First-principles data

ZnGaInO4 (P2/m, no. 10), N-Sn pair (N_O–Sn_Ga), Ga and Zn ordered in rows, charge +1, spin 1/2, on the O site with 2 Ga and 2 Zn at a mean 2.03 Å, about C1 symmetry, nucleus: Sn with 4 O at 1.96 to 2.14 Å and 1 N at 2.03 Å, part of the defect, 2.03 Å from the atom with the most spin | HSE (remark: the isotropic part lacks core polarization) | tin-119 hyperfine tensor eigenvalue with the smallest absolute value: 384 MHz | intermediate-magnitude principal component of the tin-119 hyperfine interaction: 389 MHz | largest-magnitude ¹¹⁹Sn A-tensor principal component: 419 MHz
cassiterite (SnO2), vacant Sn site (Va_Sn), charge -2, spin 1, about Ci symmetry, nucleus: Sn with 6 O at 2.06 to 2.08 Å, 3.57 Å from the atom with the most spin, mean of 2 alike | HSE (remark: this charge is never the stable one; the isotropic part lacks core polarization) | tin-119 hyperfine tensor eigenvalue with the smallest absolute value: 10.7 MHz | intermediate-magnitude principal component of the tin-119 hyperfine interaction: 11.7 MHz | largest-magnitude ¹¹⁹Sn A-tensor principal component: 12.2 MHz
diamond cubic Si (Fd-3m), Sn on Si's site next to a vacancy of Si, charge 0, spin 1, about D3d symmetry, nucleus: Sn with 6 Si at 2.86 Å, part of the defect, 2.86 Å from the atom with the most spin | HSE (remark: the ground state is unsure; the isotropic part lacks core polarization) | tin-119 hyperfine tensor eigenvalue with the smallest absolute value: 547 MHz | intermediate-magnitude principal component of the tin-119 hyperfine interaction: 571 MHz | largest-magnitude ¹¹⁹Sn A-tensor principal component: 571 MHz